Calculated properties

Rh3GeBi2 (010) [Cmc2_1, orthorhombic] (10.1 Å thick) was studied in PET-OMAD-S (machine-learned potential) (remark: doubtful: the cell, or its vacuum, may be too small for this result), where its surface energy σ equals 0.98 J m⁻².

Within r²SCAN, MgCd2O3 (010) [Cc, monoclinic] (10.4 Å thick) is found to have a surface energy σ of 1.15 J m⁻².

Fe7GaAl4 (10-10) [P-3m1, trigonal] (3.5 Å thick) was studied in r²SCAN (remark: doubtful: it includes the strain energy of another functional's geometry), where its surface energy σ equals 2.20 J m⁻².

Within r²SCAN, ZrRhAg2 (100) [I4/mmm, tetragonal] (7.6 Å thick) is found to have a surface energy σ of 1.74 J m⁻².

Within LDA, MoCoNi2Si5 (100) [Imm2, orthorhombic] (5.7 Å thick) (remark: doubtful: it includes the strain energy of another functional's geometry) is found to have a surface energy σ of 2.01 J m⁻².

Within PET-OMAD-S (machine-learned potential), Pt5Cu4 (110) [I4/mmm, tetragonal] (11.4 Å thick) is found to have a surface energy σ of 1.94 J m⁻².

Within GGA-PBEsol, SrMgPtGa2 (100) [Imm2, orthorhombic] (4.4 Å thick) is found to have a surface energy σ of 0.90 J m⁻².

Within HSE, Be2Ru (10-10) [P6_3/mmc, hexagonal] (7.5 Å thick) (remark: doubtful: it includes the strain energy of another functional's geometry) is found to have a surface energy σ of 3.08 J m⁻².

Ta8Ru (110) [I4/mmm, tetragonal] (6.9 Å thick) was studied in GGA-PBEsol, where its surface energy σ equals 2.85 J m⁻².

Within HSE, LaSc2Al3 (110) [P4/mmm, tetragonal] (4.9 Å thick) (remark: doubtful: it includes the strain energy of another functional's geometry) is found to have a surface energy σ of 1.10 J m⁻².

Within WC, CrPd2Au6 (010) [C2/m, monoclinic] (6.0 Å thick) (remark: not the ground state; doubtful: it includes the strain energy of another functional's geometry) is found to have a surface energy σ of 1.68 J m⁻².

Zr3Cr2N5 (100) [C2/m, monoclinic] (4.4 Å thick) was studied in HSE (remark: doubtful: it includes the strain energy of another functional's geometry), where its surface energy σ equals 2.25 J m⁻².